First-principles data

Within RPBE on rescaled PBEsol geometries, the Fe solute atom at the (111) surface of Pt [Fm-3m, no. 225] (Fe adatom in a terrace hcp hollow of the unreconstructed stepped (332) surface, 12.8 Å terraces separated by close-packed B steps with triangular microfacets, one adatom per 8.3 Å of step) is found to have a local magnetic moment on Fe of 3.4 μB.